First-principles data

formula & system & method & remark & thermochemical threshold energy at 0 K [eV] \\
\hline
gas-phase ion-pair formation e⁻ + ZnMe(NCO) → Zn(NCO)⁻ + CH3⁺ + e⁻ & - & CCSD(T)//ωB97X-D3(BJ) & not checked against measurements & 10.94 \\
gas-phase ion-pair formation e⁻ + YMe2 → YMe⁺ + CH3⁻ + e⁻ & - & CCSD(T)//ωB97X-D3(BJ) & not checked against measurements & 8.41 \\
gas-phase ion-pair formation e⁻ + ZrCl(NMe2) → ZrCl⁺ + NMe2⁻ + e⁻ & - & PBE0-D3(BJ)//ωB97X-D3(BJ) & not checked against measurements; a ground state's spin is unsure & 10.13 \\
gas-phase dissociative electron attachment e⁻ + AlMe3(OH2) → AlMe3⁻ + H2O & - & PBE0-D3(BJ)//ωB97X-D3(BJ) & not checked against measurements & 0.64 \\
the gas-phase dissociative ionization e⁻ + ZnMeCl → ZnMe⁺ + Cl + 2 e⁻ & - & r²SCAN-D4//ωB97X-D3(BJ) & not checked against measurements & 12.11 \\
ion-pair production in the gas phase (e + Ni(PF$_{3}$)$_{3}$ → Ni(PF$_{3}$)$_{2}$⁺ + PF$_{3}$⁻ + e) & - & r²SCAN-D4//ωB97X-D3(BJ) & not checked against measurements; the double hybrid and the other functionals disagree & 9.78 \\
the gas-phase ion-pair formation e⁻ + TaF5(PMe3) → TaF4(PMe3)⁺ + F⁻ + e⁻ & - & B2GP-PLYP-D3(BJ)//ωB97X-D3(BJ) & not checked against measurements & 8.89 \\
ion-pair production in the gas phase (e + Mo(O)H$_{2}$ → Mo(O)H⁺ + H⁻ + e) & - & ωB97M-V//ωB97X-D3(BJ) & not checked against measurements & 10.08 \\
gas-phase dissociative ionization e⁻ + nBuOH → CH2CH2OH⁺ (rearranged) + C2H5 + 2 e⁻ & parent molecule: 1-butanol & r²SCAN-D4//ωB97X-D3(BJ) & - & 9.79 \\
dissociative attachment process e + Nb(SiH$_{3}$)Cl$_{4}$ → Cl + Nb(SiH$_{3}$)Cl$_{3}$⁻ in the gas phase & - & B2GP-PLYP-D3(BJ)//ωB97X-D3(BJ) & not checked against measurements & 0.96 \\
gas-phase ion-pair formation e⁻ + GeCl3(NHMe) → GeCl2(NHMe)⁺ + Cl⁻ + e⁻ & - & B2GP-PLYP-D3(BJ)//ωB97X-D3(BJ) & not checked against measurements & 7.73 \\
the gas-phase dissociative electron attachment e⁻ + MoBr(CO)2 → MoBr(CO)⁻ + CO & - & r²SCAN-D4//ωB97X-D3(BJ) & not checked against measurements; a ground state's spin is unsure & -0.03 \\
the gas-phase dissociative ionization e⁻ + Ta(O)Me2 → TaMe2 + O⁺ + 2 e⁻ & - & PBE0-D3(BJ)//ωB97X-D3(BJ) & not checked against measurements & 22.03 \\
ion-pair production in the gas phase (e + BI$_{2}$ → BI⁺ + I⁻ + e) & - & PBE0-D3(BJ)//ωB97X-D3(BJ) & not checked against measurements & 8.55 \\
ion-pair production in the gas phase (e + MoF$_{3}$ → MoF$_{2}$⁺ + F⁻ + e) & - & CCSD(T)//ωB97X-D3(BJ) & not checked against measurements & 10.92 \\
gas-phase dissociative ionization e⁻ + RuCpEt(CO)2 → RuEt(CO)2 + Cp⁺ + 2 e⁻ & - & r²SCAN-D4//ωB97X-D3(BJ) & not checked against measurements & 11.82 \\
gas-phase dissociative electron attachment e⁻ + V(OiPr)2 → V(OiPr) + OiPr⁻ & - & ωB97M-V//ωB97X-D3(BJ) & not checked against measurements & 3.08 \\
the gas-phase dissociative electron attachment e⁻ + MoS → Mo⁻ + S & - & r²SCAN-D4//ωB97X-D3(BJ) & not checked against measurements & 3.50 \\
Cl⁺ fragment ion production via e⁻ + TaCl$_{3}$Br$_{2}$ → TaCl$_{2}$Br$_{2}$ + Cl⁺ + 2e⁻ in the gas phase & - & B2GP-PLYP-D3(BJ)//ωB97X-D3(BJ) & not checked against measurements & 16.59 \\
gas-phase dissociative ionization e⁻ + Ru(dmbd)(CO) → Ru(dmbd)⁺ + CO + 2 e⁻ & dmbd: 2,3-dimethylbutadiene & B2GP-PLYP-D3(BJ)//ωB97X-D3(BJ) & not checked against measurements & 8.60 \\
the gas-phase dissociative ionization e⁻ + Al(C5Me5)Me → AlMe + C5Me5⁺ + 2 e⁻ & - & PBE0-D3(BJ)//ωB97X-D3(BJ) & not checked against measurements & 8.68 \\
the gas-phase dissociative electron attachment e⁻ + NEtMe2 → CH2NMe2 + CH3⁻ & parent molecule: ethyldimethylamine & ωB97M-V//ωB97X-D3(BJ) & not checked against measurements & 3.34 \\
F-atom loss on electron ionization of gaseous WF$_{4}$(NH$_{2}$) (products: WF$_{3}$(NH$_{2}$)⁺ + F + 2 e⁻) & - & PBE0-D3(BJ)//ωB97X-D3(BJ) & not checked against measurements & 12.91 \\
the gas-phase dissociative ionization e⁻ + GeH2(AsH3) → GeH2⁺ (as loosely held pieces) + AsH3 + 2 e⁻ & - & PBE0-D3(BJ)//ωB97X-D3(BJ) & not checked against measurements & 9.60 \\
the gas-phase dissociative electron attachment e⁻ + AlMe2(SiCl3) → AlMe2⁻ + SiCl3 & - & r²SCAN-D4//ωB97X-D3(BJ) & not checked against measurements & 2.21 \\
Br⁻ production by DEA to gas-phase CBr$_{2}$ with CBr as the neutral fragment & - & CCSD(T)//ωB97X-D3(BJ) & not checked against measurements & -0.62 \\
the gas-phase dissociative ionization e⁻ + SbBr3 → SbBr2 + Br⁺ + 2 e⁻ & - & B2GP-PLYP-D3(BJ)//ωB97X-D3(BJ) & not checked against measurements & 14.41 \\
H⁻ production by DEA to gas-phase AsHCl$_{2}$ with AsCl$_{2}$ as the neutral fragment & - & B2GP-PLYP-D3(BJ)//ωB97X-D3(BJ) & not checked against measurements & 2.16 \\
the gas-phase dissociative electron attachment e⁻ + EtCOOH → C2H5 + HOCO⁻ & parent molecule: propionic acid & PBE0-D3(BJ)//ωB97X-D3(BJ) & not checked against measurements & 2.62 \\
the gas-phase dissociative ionization e⁻ + GeH(NMe2)2 → Ge(NMe2)2 + H⁺ + 2 e⁻ & - & PBE0-D3(BJ)//ωB97X-D3(BJ) & not checked against measurements & 14.98 \\
electron-attachment-induced dissociation of gaseous RuI into I⁻ and a neutral ruthenium atom & - & CCSD(T)//ωB97X-D3(BJ) & not checked against measurements; an atom's spin-orbit lowering may be too small & -0.38 \\
gas-phase ion-pair formation e⁻ + AuMe2(PMe3) → AuMe2⁻ + PMe3⁺ + e⁻ & - & PBE0-D3(BJ)//ωB97X-D3(BJ) & not checked against measurements & 6.20 \\